Simulation summary

amorphous form of In2O3, In atom (bonded to 6 O at 2.06 to 2.25 Å), non-defective cell, melt-quench realization 6 | LAK on r2SCAN geometries (remark: such values missed their lab check, which had only other elements; a learned potential made the glass) | C_Q(¹¹⁵In) -121 MHz
a-In-Zn-O (cation ratio In:Zn = 5:1), In atom (bonded to 6 O; 3.83 Å from the defect) at an O vacancy (charge +2; the missing O was bonded to 3 In and 1 Zn; nearest metals Zn at 1.3 Å, In at 2.3 Å, In at 2.4 Å, In at 2.9 Å and Zn at 3.2 Å) | DFT-r2SCAN (remark: such values missed their lab check, which had only other elements; a learned potential made the glass; includes a lasting rearrangement of the glass) | C_Q(¹¹⁵In) 166 MHz | asymmetry parameter of the nuclear quadrupole interaction 0.68
amorphous In-Ga oxide (In:Ga = 3:1), In atom (bonded to 5 O at 2.04 to 2.44 Å), defect-free, quenched sample 8 | r2SCAN with semicore states (remark: such values missed their lab check, which had only other elements; a learned potential made the glass) | C_Q(¹¹⁵In) 245 MHz
amorphous In-Ga-Zn oxide (In:Ga:Zn = 2:3:1), In atom (bonded to 6 O at 2.04 to 2.63 Å), defect-free, quenched sample 4 | LAK on r2SCAN geometries (remark: such values missed their lab check, which had only other elements; a learned potential made the glass) | C_Q(¹¹⁵In) -234 MHz
amorphous multicomponent oxide with In, Ga and Zn cations in a mole ratio of 10:1:1, In atom (bonded to 6 O; 2.90 Å from the defect) at interstitial H (charge +1; as a hydroxyl; nearest metals In at 2.7 Å, In at 2.7 Å, In at 2.9 Å, Zn at 3.1 Å and In at 3.1 Å) | DFT-r2SCAN (remark: such values missed their lab check, which had only other elements; a learned potential made the glass; the sign means little, as η is near 1) | C_Q(¹¹⁵In) 180 MHz | asymmetry parameter of the nuclear quadrupole interaction 0.98
a-In-Zn-O (cation ratio In:Zn = 2:1), In atom (bonded to 6 O; 3.85 Å from the defect) at interstitial H (charge -1; as a hydroxyl; nearest metals In at 2.4 Å, In at 2.7 Å, In at 2.7 Å, In at 3.3 Å and In at 3.4 Å) | LAK on r2SCAN geometries (remark: such values missed their lab check, which had only other elements; a learned potential made the glass; it may ionize in a larger cell; metals trap two of the electrons, and in HSE06 such forms are almost never as stable as charge +1; the sign means little, as η is near 1) | C_Q(¹¹⁵In) -176 MHz
amorphous In-Zn oxide (In:Zn = 1:1), In atom (with a share of the trapped electrons; neighbours O at 2.10, 2.13, 2.15 and 2.26 Å; nearest metal In at 2.67 Å; 4.56 Å from the defect) at interstitial H (charge -1; as a hydroxyl; nearest metals In at 2.6 Å, Zn at 2.6 Å, In at 2.6 Å, In at 2.9 Å and Zn at 2.9 Å) | LAK on r2SCAN geometries (remark: such values missed their lab check, which had only other elements; a learned potential made the glass; metals trap two of the electrons, and in HSE06 such forms are almost never as stable as charge +1; includes a lasting rearrangement of the glass; the sign means little, as η is near 1) | C_Q(¹¹⁵In) 195 MHz | asymmetry parameter of the nuclear quadrupole interaction 0.92
amorphous multicomponent oxide with In, Ga and Zn cations in a mole ratio of 3:2:1, In atom (bonded to 6 O; 3.90 Å from the defect) at interstitial H (charge -1; as H on metal; nearest metals In at 1.8 Å, In at 2.2 Å, Zn at 2.8 Å, In at 3.2 Å and Ga at 3.4 Å) | HSE06 on r2SCAN geometries (remark: such values missed their lab check, which had only other elements; a learned potential made the glass; usually not the lowest form at this charge) | C_Q(¹¹⁵In) 365 MHz
a-In-Ga-O (cation ratio In:Ga = 2:1), In atom (bonded to 6 O at 2.15 to 2.20 Å), non-defective cell, melt-quench realization 6 | r2SCAN with semicore states (remark: such values missed their lab check, which had only other elements; a learned potential made the glass; the sign means little, as η is near 1) | C_Q(¹¹⁵In) -74 MHz
amorphous InGaZnO4 (cooled at 3 K/ps), In atom (bonded to 6 O; 3.86 Å from the defect) at an O vacancy (charge 0; the missing O was bonded to 1 In, 1 Ga and 1 Zn; nearest metals Zn at 1.5 Å, In at 1.6 Å, Ga at 2.6 Å, Ga at 3.3 Å and In at 3.7 Å) | LAK on r2SCAN geometries (remark: such values missed their lab check, which had only other elements; a learned potential made the glass) | C_Q(¹¹⁵In) 102 MHz